Calculated properties

| Crystal | Space group | Method | Remark | Result |
|---|---|---|---|---|
| MgMnTe2 | P-4m2 | GW (G₀W₀@r²SCAN) | not the ground state | theoretical VBM–CBM gap 2.70 eV |
| VPt3S3Se5 | Cm | HSE06+D3(BJ) | - | largest on-site spin moment 1.609 Bohr magnetons |
| AlTaTiN | P-6m2 | r²SCAN | - | E_form -1.04 eV per atom |
| Au6Pd | P4/mmm | optPBE-vdW | - | N(E) within ~0.4 eV of E_F 0.282 states/eV per atom |